DFT results

[r²SCAN] CuMg2Nb2O8 (space group C2/c), (001) surface: surface energy = 0.89 J/m2
[BEEF-vdW, on RPBE's structures] CTaTi3 (space group C2/m), (010) face: adsorption energy of Cl by BEEF-vdW = -2.63 eV